compound & space group & system & method & remark & smallest-magnitude principal value of the ¹⁷O hyperfine tensor [MHz] & intermediate-magnitude principal value of the ¹⁷O hyperfine tensor [MHz] & largest-magnitude principal value of the ¹⁷O hyperfine tensor [MHz] & core-polarization contribution to the ¹⁷O isotropic hyperfine coupling constant [MHz] \\
\hline
o-hafnium(IV) oxide & Pca21, no. 29 & O–O defect pair (O_i–O_i), charge -1, spin 1/2, about C1 symmetry, nucleus: O with 3 Hf at 2.04 to 2.17 Å, 2.51 Å from the atom with the most spin & HSE & this charge is never the stable one; the electron may be partly the host's own & -1.14 & -1.20 & -18.0 & 4.54 \\